Calculated properties

Calculations on trigonal La3In2Ga [P-3m1] (+0.8% biaxial strain parallel to (11-20)) with DFT-r2SCAN yield an ε_zz (z normal to the (11-20) plane) of -0.493 %. With DFT-r2SCAN, we obtain for WNi3 [P63/mmc] (+3.6% biaxial strain in the (11-20) plane) an ε_zz (z normal to the (11-20) plane) of -2.472 %. Calculations on Cs2YScSe4 [P-3m1] (+2.4% biaxial strain in the (11-20) plane) with DFT-HSE06 yield an ε_zz (z normal to the (11-20) plane) of -1.388 %. With DFT-r2SCAN, we obtain for Sn3Ge2Si7 [P3m1] (-2% biaxial strain in the (11-20) plane) an ε_zz (z normal to the (11-20) plane) of 1.095 %.